Task: estimate the r2SCAN result for Li2PbGeS4 (I-42m) (+2.4% uniaxial strain along [001]).
Answer: volume per atom 21.1 A^3/atom

Task: estimate the MACE-MPA-0 (machine-learned potential) result for KCaBiI6 (P312).
Answer: volume per atom 49.2 A^3/atom